Within DFT (LDA), MgCdTe2 (R3m) is found to have an effective mass of electrons of 0.10 m_0.
Ga3Al3AsP5 (P1) (at 1 GPa) was studied in DFT-PBE, where its effective mass of electrons equals 0.45 m_0.